Calculated properties

PBEsol predicts that Zn4SiGe3O12 in P-1 has an average high-frequency dielectric constant of 4.639 and a n_avg (long-wavelength limit, mean over directions) of 2.154.
HLE16 predicts that Mg8S6TeSe in I-42m has an average high-frequency dielectric constant of 3.469, a strong-absorption onset (α = 10 μm⁻¹) of 5.219 eV, a reflectance (589 nm) of 10.44 %, a real part of the complex refractive index at 589 nm of 1.955, an imaginary refractive index (589 nm) of 0.000 and a real part of the complex refractive index at 193 nm of 2.845.
PBEsol gives KRb3CdP2 in R3m (remark: doubtful) an average high-frequency dielectric constant of 5.059 and a n_avg (long-wavelength limit, mean over directions) of 2.249.
r²SCAN+D3(BJ) predicts that ordered InSe0.25S1.75 in Cm (remark: doubtful) has an average high-frequency dielectric constant of 7.073 and a n_avg (long-wavelength limit, mean over directions) of 2.660.
PBEsol gives RbLi2AcBiSb in C2/m (remark: doubtful) an average high-frequency dielectric constant of 10.84 and a n_avg (long-wavelength limit, mean over directions) of 3.292.
PBEsol predicts that SrPb2TeSe2 in Imm2 (remark: doubtful) has an average high-frequency dielectric constant of 14.40 and a n_avg (long-wavelength limit, mean over directions) of 3.795.
AK13 predicts that Ag2Zn4AlGaO8 in Amm2 has an average high-frequency dielectric constant of 3.834 and a n_avg (long-wavelength limit, mean over directions) of 1.958.
PBEsol gives BaRa3Te4 in Pm-3m an average high-frequency dielectric constant of 6.024, a n_avg (long-wavelength limit, mean over directions) of 2.454 and an optical anisotropy Δn (n_e − n_o) of 0.000.
N12 gives BaSr3O3 in R3m (remark: doubtful) an average high-frequency dielectric constant of 17.96 and a n_avg (long-wavelength limit, mean over directions) of 4.238.
SOGGA predicts that CsHg2InSe4 in I222 has an average high-frequency dielectric constant of 5.405 and a n_avg (long-wavelength limit, mean over directions) of 2.325.
EV93 gives Tl3OAt in P6_3/mmc an average high-frequency dielectric constant of 7.565 and a n_avg (long-wavelength limit, mean over directions) of 2.750.
LDA gives KRhSe2 in P-3m1 (remark: doubtful) an average high-frequency dielectric constant of 12.36 and a n_avg (long-wavelength limit, mean over directions) of 3.516.
PBEsol predicts that Mg3Lu2ScN3O3 in C2/m (remark: doubtful) has an average high-frequency dielectric constant of 7.793 and a n_avg (long-wavelength limit, mean over directions) of 2.792.
PBEsol gives Sr2Ca2MgCdP4 in Cm (remark: doubtful) an average high-frequency dielectric constant of 9.036 and a n_avg (long-wavelength limit, mean over directions) of 3.006.
PBEsol gives K4Li2AlGaP4 in I222 an average high-frequency dielectric constant of 6.356 and a n_avg (long-wavelength limit, mean over directions) of 2.521.
r2SCAN gives LiTa3O8 in P21/c an average high-frequency dielectric constant of 4.692 and a n_avg (long-wavelength limit, mean over directions) of 2.166.